{"formula": "I⁻ formation from gaseous RhI₂ by electron-induced ion-pair dissociation, leaving RhI⁺", "xc": "B2GP-PLYP-D3(BJ)//ωB97X-D3(BJ)", "remark": "not checked against measurements; a ground state's spin is unsure", "thermochemical threshold at 0 K [eV]": 7.22}
{"formula": "gas-phase ion-pair formation e⁻ + AsPhCl2 → AsPhCl⁺ + Cl⁻ + e⁻", "xc": "ωB97M-V//ωB97X-D3(BJ)", "remark": "not checked against measurements", "thermochemical threshold at 0 K [eV]": 7.16}
{"formula": "electron-impact dissociative attachment of SnH₃F gas forming SnH₃ and F⁻", "xc": "r²SCAN-D4//ωB97X-D3(BJ)", "remark": "not checked against measurements", "thermochemical threshold at 0 K [eV]": 1.68}
{"formula": "gas-phase dissociative ionization e⁻ + NbMe2 → NbMe⁺ + CH3 + 2 e⁻", "xc": "ωB97M-V//ωB97X-D3(BJ)", "remark": "not checked against measurements", "thermochemical threshold at 0 K [eV]": 9.42}
{"formula": "ReO₃⁻ formation by electron attachment to gas-phase ReO₃F with loss of a neutral fluorine atom", "xc": "ωB97M-V//ωB97X-D3(BJ)", "remark": "not checked against measurements", "thermochemical threshold at 0 K [eV]": 1.73}
{"formula": "gas-phase ion-pair formation e⁻ + Cu(acac)(OH2) → Cu(OH2)⁺ + acac⁻ + e⁻", "case": "acac: acetylacetonato", "xc": "ωB97M-V//ωB97X-D3(BJ)", "remark": "not checked against measurements", "thermochemical threshold at 0 K [eV]": 7.31}
{"formula": "the gas-phase dissociative electron attachment e⁻ + PH2(SiMe3) → PH2⁻ + SiMe3", "xc": "ωB97M-V//ωB97X-D3(BJ)", "remark": "not checked against measurements", "thermochemical threshold at 0 K [eV]": 2.06}
{"formula": "ion-pair dissociation channel e⁻ + P₂H₄ → PH₂⁻ + PH₂⁺ + e⁻ (gas phase)", "case": "parent molecule: diphosphane", "xc": "r²SCAN-D4//ωB97X-D3(BJ)", "remark": "not checked against measurements", "thermochemical threshold at 0 K [eV]": 11.30}
{"formula": "the gas-phase dissociative ionization e⁻ + AlI → Al⁺ + I + 2 e⁻", "xc": "r²SCAN-D4//ωB97X-D3(BJ)", "remark": "not checked against measurements", "thermochemical threshold at 0 K [eV]": 9.82}
{"formula": "gas-phase dissociative electron attachment e⁻ + Ti(NMe2)(OH)2 → Ti(NMe2)(OH)⁻ + OH", "xc": "CCSD(T)//ωB97X-D3(BJ)", "remark": "not checked against measurements; spin-contaminated", "thermochemical threshold at 0 K [eV]": 4.98}
{"formula": "electron-impact dissociative attachment of SF₆ gas forming SF₅ and F⁻", "xc": "CCSD(T)//ωB97X-D3(BJ)", "remark": "not checked against measurements", "thermochemical threshold at 0 K [eV]": 1.14}
{"formula": "dissociative electron ionisation of an isolated SeBr₄ molecule into SeBr₃⁺, atomic bromine and 2 outgoing electrons", "xc": "B2GP-PLYP-D3(BJ)//ωB97X-D3(BJ)", "remark": "not checked against measurements", "thermochemical threshold at 0 K [eV]": 9.11}
{"formula": "gas-phase ion-pair formation e⁻ + GeMe3(OtBu) → GeMe3⁺ + OtBu⁻ + e⁻", "xc": "B2GP-PLYP-D3(BJ)//ωB97X-D3(BJ)", "remark": "not checked against measurements", "thermochemical threshold at 0 K [eV]": 8.54}
{"formula": "gas-phase dissociative electron attachment e⁻ + GeH(OMe)3 → Ge(OMe)3 + H⁻", "xc": "ωB97M-V//ωB97X-D3(BJ)", "remark": "not checked against measurements", "thermochemical threshold at 0 K [eV]": 2.70}
{"formula": "H⁻ formation from gaseous FeH(CO) by electron-induced ion-pair dissociation, leaving Fe(CO)⁺", "xc": "B2GP-PLYP-D3(BJ)//ωB97X-D3(BJ)", "remark": "not checked against measurements; spin-contaminated", "thermochemical threshold at 0 K [eV]": 9.24}
{"formula": "gas-phase dissociative ionization e⁻ + Ti(iPr)Cl3 → Ti(iPr)Cl2 + Cl⁺ + 2 e⁻", "xc": "ωB97M-V//ωB97X-D3(BJ)", "remark": "not checked against measurements", "thermochemical threshold at 0 K [eV]": 17.12}
{"formula": "H⁻ formation from gaseous IrH₂Cl by electron-induced ion-pair dissociation, leaving IrHCl⁺", "xc": "ωB97M-V//ωB97X-D3(BJ)", "remark": "not checked against measurements", "thermochemical threshold at 0 K [eV]": 11.33}
{"formula": "dissociative electron ionisation of an isolated NH₂F molecule into NHF⁺, atomic hydrogen and 2 outgoing electrons", "xc": "CCSD(T)//ωB97X-D3(BJ)", "remark": "not checked against measurements; a ground state's spin is unsure; spin-contaminated", "thermochemical threshold at 0 K [eV]": 15.54}
{"formula": "electron-impact dissociative attachment of IrFCl gas forming IrCl and F⁻", "xc": "r²SCAN-D4//ωB97X-D3(BJ)", "remark": "not checked against measurements", "thermochemical threshold at 0 K [eV]": 1.59}
{"formula": "F⁻ formation from gaseous CF₃Br by electron-induced ion-pair dissociation, leaving CF₂Br⁺", "xc": "PBE0-D3(BJ)//ωB97X-D3(BJ)", "remark": "not checked against measurements", "thermochemical threshold at 0 K [eV]": 10.23}
{"formula": "the gas-phase dissociative ionization e⁻ + SiF(NCO) → SiF + NCO⁺ + 2 e⁻", "xc": "ωB97M-V//ωB97X-D3(BJ)", "remark": "not checked against measurements", "thermochemical threshold at 0 K [eV]": 16.64}
{"formula": "O⁻ formation from gaseous WO₂(OH) by electron-induced ion-pair dissociation, leaving WO(OH)⁺", "xc": "PBE0-D3(BJ)//ωB97X-D3(BJ)", "remark": "not checked against measurements", "thermochemical threshold at 0 K [eV]": 13.77}
{"formula": "gas-phase ion-pair formation e⁻ + InH3(NMe3) → InH3⁻ + NMe3⁺ + e⁻", "xc": "ωB97M-V//ωB97X-D3(BJ)", "remark": "not checked against measurements", "thermochemical threshold at 0 K [eV]": 8.13}
{"formula": "gas-phase DEA reaction e⁻ + BiCl → Bi⁻ + Cl", "xc": "B2GP-PLYP-D3(BJ)//ωB97X-D3(BJ)", "remark": "not checked against measurements", "thermochemical threshold at 0 K [eV]": 2.01}
{"formula": "gas-phase dissociative ionization e⁻ + ZrCl3(NMe2) → ZrCl2(NMe2)⁺ + Cl + 2 e⁻", "xc": "ωB97M-V//ωB97X-D3(BJ)", "remark": "not checked against measurements", "thermochemical threshold at 0 K [eV]": 11.82}
{"formula": "gas-phase dissociative electron attachment e⁻ + SiH2(SiMe3) → SiH(SiMe3) + H⁻", "xc": "CCSD(T)//ωB97X-D3(BJ)", "remark": "not checked against measurements", "thermochemical threshold at 0 K [eV]": 2.39}
{"formula": "gas-phase dissociative ionization e⁻ + Ti(NCO)(OMe)3 → Ti(NCO)(OMe)2 + OCH3⁺ (rearranged) + 2 e⁻", "xc": "PBE0-D3(BJ)//ωB97X-D3(BJ)", "remark": "not checked against measurements", "thermochemical threshold at 0 K [eV]": 11.23}
{"formula": "the gas-phase dissociative ionization e⁻ + Ir(C5Me5)(C2H4) → Ir(C2H4) + C5Me5⁺ + 2 e⁻", "xc": "B2GP-PLYP-D3(BJ)//ωB97X-D3(BJ)", "remark": "not checked against measurements", "thermochemical threshold at 0 K [eV]": 11.11}
{"formula": "the gas-phase dissociative ionization e⁻ + SiF2Br → SiF2 + Br⁺ + 2 e⁻", "xc": "PBE0-D3(BJ)//ωB97X-D3(BJ)", "remark": "not checked against measurements", "thermochemical threshold at 0 K [eV]": 13.87}
{"formula": "the gas-phase dissociative electron attachment e⁻ + GaCl2(NMe2) → GaCl2⁻ + NMe2", "xc": "CCSD(T)//ωB97X-D3(BJ)", "remark": "not checked against measurements", "thermochemical threshold at 0 K [eV]": 0.24}
{"formula": "the gas-phase ion-pair formation e⁻ + Si(NH2)(OMe)3 → Si(OMe)3⁺ + NH2⁻ + e⁻", "xc": "ωB97M-V//ωB97X-D3(BJ)", "remark": "not checked against measurements", "thermochemical threshold at 0 K [eV]": 10.30}
{"formula": "gas-phase dissociative ionization e⁻ + NEt3 → CH3CH2N(CH2)CH2CH3 + CH3⁺ + 2 e⁻", "case": "parent molecule: triethylamine", "xc": "B2GP-PLYP-D3(BJ)//ωB97X-D3(BJ)", "remark": "this method's mean absolute error is over its lab check's limit", "thermochemical threshold at 0 K [eV]": 13.03}